SiGeO₄ (P1), at a pressure of 4 GPa by SevenNet-l3i5 (machine-learned potential) (remark: doubtful: it relaxed to a cell whose proportions differ from the given one's by over 8%) => average volume per atom 15.0 A^3/atom